DFT results

BaLa2H7 (I4/mmm) was studied in r2SCAN meta-GGA, where its bulk modulus equals 53 GPa.
Within r2SCAN+U+rVV10, SrTe2 (Pa-3) is found to have a net spin moment of 0.00 μB/atom.
Co3TeO6 (C2/c) was studied in r2SCAN+U, where its formation energy from the elements equals -1.30 eV per atom.
Within r2SCAN meta-GGA, L12 Ni3Ga is found to have a shear modulus of 91 GPa and an elastic modulus (E) of 237 GPa.
calcite-type GaBO3 (R-3c) was studied in r2SCAN meta-GGA, where its ρ equals 4.98 g/cc and its crystal binding energy relative to isolated atoms equals 5.85 eV per atom.
Within revTPSS, C49 TiSi2 is found to have a ρ of 4.15 g/cc and a density of states at the Fermi energy of 0.26 per eV per atom. Experiment gives it a density of 3.9 g/cm³ (C49).
Within r2SCAN meta-GGA, Co8Zn (I4/mmm) is found to have a bulk modulus of 197 GPa.
Within r2SCAN meta-GGA, CoSeS (Pmn21) is found to have a volume per atom of 15.9 Å^3/atom.